Simulation summary

polar orthorhombic (Pca21) ZrO₂ with Ca on 3.12% of the cation sites and compensating vacancies on 1.56% of the O sites, (111) film at +2% biaxial strain, one quasi-random Zr31CaO63 cell by HSE06 on r2SCAN+rVV10 geometries (remark: not checked against measurements) → calculated band gap (counting any defect levels) 5.02 eV
polar orthorhombic (Pca21) Hf0.5Zr0.5O2 with Ce on 12.5% of the cation sites, (111) film at 0% biaxial strain, one quasi-random Hf14Zr14Ce4O64 cell by r2SCAN (remark: not checked against measurements) → calculated band gap (counting any defect levels) 2.25 eV
cubic (B1) Al₀.₇₅Sc₀.₂₅N with 18.8% Ca on the cation sublattice and 6.25% compensating vacancies on the N sublattice, stress-free, one quasi-random Al27Sc12Ca9N45 cell by LDA (remark: the same calculation in HSE06 missed its lab check) → calculated band gap (counting any defect levels) 0.99 eV
wurtzite-structure Al₀.₆₇Sc₀.₃₃N with 16.7% of its cation sites occupied by B, (0001) film at 0% biaxial strain, one quasi-random Al24Sc16B8N48 cell by HSE06 on r2SCAN+rVV10 geometries (remark: this method missed its lab check) → calculated band gap (counting any defect levels) 3.39 eV
Hf₀.₅Zr₀.₅O₂:Be (3.12 cat%) in the monoclinic P21/c phase with compensating V_O on 1.56% of sites, clamped to the polar phase's (001) plane at -2% biaxial strain, in its own lowest orientation, one quasi-random Zr16Hf15BeO63 cell by LDA (remark: not checked against measurements) → calculated band gap (counting any defect levels) 3.65 eV
germanium-doped ZrO₂ in the polar Pca2_1 phase, Ge on 9.38% of cation sites, stress-free, one quasi-random Zr29Ge3O64 cell, uniform polarization reversal with the polar and spacer layers swapping roles by HSE06 on r2SCAN+rVV10 geometries (remark: the polar phase is strongly distorted) → calculated band gap (at the transition state) 5.70 eV
polar orthorhombic (Pca21) Hf₀.₅Zr₀.₅O₂ with Pb on 9.38% of the cation sites and compensating vacancies on 4.69% of the O sites, stress-free, one quasi-random Zr15Hf14Pb3O61 cell, uniform polarization reversal with oxygen crossing the cation planes, through Pbcm by HSE06 on r2SCAN+rVV10 geometries → calculated band gap (at the transition state) 3.93 eV
Si-doped monoclinic (P21/c) ZrO₂ with 12.5% of the cation sites substituted, the dopants filling adjacent cation planes in turn, normal to the polar phase's c axis, stress-free, Zr28Si4O64 cell by HSE06 on r2SCAN+rVV10 geometries (remark: not checked against measurements; the monoclinic phase is strongly distorted) → calculated band gap (counting any defect levels) 5.31 eV